At the r2SCAN+rVV10 level, YGaS3 (Ama2) shows an enthalpy of formation of -1.6 eV atom⁻¹.

According to r2SCAN+rVV10, the Sc4SbTe4(31-2) surface (C2/m) has a work function of 4.0 eV.

At the RPBE level, the CsCl-type OsAl(110) surface shows a RPBE-calculated oxygen adsorption energy ΔE_O* of -0.407 eV.

According to r2SCAN+U, BiMgVO5 (P21/c) has a density ρ of 5.43 g/cc and a formation energy with respect to competing phases of -19 meV atom⁻¹. In experiments on BiMgVO5 (P21/c), the density is 5.455 g/cm³ (powder, calculated from X-ray cell, X-ray diffraction).

According to HSE06, TlAgV2O6 (C2/c) (remark: without LO-TO splitting) has a highest phonon wavenumber at q = 0 (without LO–TO splitting) of 990 1/cm.

At the r2SCAN level, the Hf15PtC8N8(01-1) surface (P1) shows a surface energy of 2.3 J m-2.

According to r2SCAN, MgAl36N36 (P3m1) (no spin) has a density ρ of 3.24 g/cc and a cohesive energy of the solid of 5.63 eV atom⁻¹.

At the r2SCAN level, Ta3Cr3N (Fd-3m) shows a magnetic moment of 0.1 Bohr magnetons per atom.

According to HSE06, CsAgTe (Pmma) has a calculated band gap of 2.2 eV.

According to PBEsol, the Ti3Ge2(100) surface (P4/mbm) has a surface energy of 2.1 J m-2.

According to r2SCAN, the (001) surface of SrPtZn (Cmcm) has a work function of 3.1 eV.

At the r2SCAN level, Zr2CdC (P63/mmc) shows a magnetic moment of 0.0 Bohr magnetons per atom.